Simulation summary

Ta(CH3)(OH)2Cl2 + H2O → Ta(OH)3Cl2 + CH4 (gas-phase protonolysis) / ωB97X-D3(BJ) / Ta-C distance (reacting bond in the first reactant): 2.12 Å / Ta-C Mayer bond order (reacting bond in the first reactant): 1.12 / Hirshfeld charge on the Ta in the first reactant: 0.73 e / H-O distance (reacting bond in the second reactant): 0.96 Å / H-O Mayer bond order (reacting bond in the second reactant): 1.00
TaH(CH3)2Cl2 + H2 → TaH2(CH3)Cl2 + CH4 (gas-phase protonolysis) / ωB97X-D3(BJ) / Ta-C distance (reacting bond in the first reactant): 2.13 Å / Ta-C Mayer bond order (reacting bond in the first reactant): 1.10 / Hirshfeld charge on the Ta in the first reactant: 0.63 e / H-H distance (reacting bond in the second reactant): 0.76 Å / H-H Mayer bond order (reacting bond in the second reactant): 1.00
the product complex of the gas-phase silylation TaCp(CO)4 + SiH4 → Ta(SiH3)(CO)4 + CpH, singlet / ωB97X-D3(BJ) / Ta-C distance (bond that the reaction breaks): 2.31 Å / Ta-C Mayer bond order (bond that the reaction breaks): 2.21 / H-Si distance (bond that the reaction breaks): 4.52 Å / H-Si Mayer bond order (bond that the reaction breaks): 0.00 / Ta-Si distance (bond that the reaction forms): 2.66 Å / Ta-Si Mayer bond order (bond that the reaction forms): 0.78
gas-phase TS for protolytic formation of Ta(HCOO)(CH3)2Cl2 from Ta(CH3)3Cl2 and HCOOH with release of CH4, singlet pathway / ωB97X-D3(BJ) / Ta-C distance (breaking bond): 2.37 Å / Ta-C Mayer bond order (breaking bond): 0.73 / H-O distance (breaking bond): 1.14 Å / H-O Mayer bond order (breaking bond): 0.59 / Ta-O distance (forming bond): 2.19 Å / Ta-O Mayer bond order (forming bond): 0.48
encounter complex in the gas-phase protolytic reaction of Ta(CH3)Cl2F2 with HF yielding TaCl2F3 and CH4, calculated as a singlet / ωB97X-D3(BJ) / Ta-C distance (bond that the reaction breaks): 2.13 Å / Ta-C Mayer bond order (bond that the reaction breaks): 1.08 / H-F distance (bond that the reaction breaks): 0.95 Å / H-F Mayer bond order (bond that the reaction breaks): 0.86 / Ta-F distance (bond that the reaction forms): 2.42 Å / Ta-F Mayer bond order (bond that the reaction forms): 0.23